Computed values

Ga2ZnSiAs4 (space group I-42m), magnesium incorporated on the gallium sublattice (MgGa), in the growth limit that most favours this defect
functional: r2SCAN with HSE06 band edges
defect formation energy at mid-gap: 0.22 eV

Ir6MnW(201) (space group P4/mmm), Ir6MnW-terminated, with Ir6MnW beneath
functional: r²SCAN
half the trace of the surface stress tensor (tensile positive): 3.3 N/m

K2Cu3Se4O12(01-1) (space group P-1), O-terminated, with Se beneath
functional: r²SCAN
perpendicular relaxation of the outermost oxygen atoms away from the slab's central plane: -0.40 angstrom

CaSr4O5 (space group I4/m), neutral strontium vacancy (VSr), at the Sr-rich extreme
functional: r²SCAN
ΔEf: 8.31 eV